Simulation summary

compound; case; theory; remark; optical ionization energy (vertical) for electron detrapping from charge 0 [eV]
baddeleyite-type HfO₂; phosphorus on the hafnium site, net spin 0 μB at charge +1 and 1 μB at charge 0, in a metastable form at charge 0; HISS; "one charge is never the lowest (negative U); such values missed their lab check"; 2.12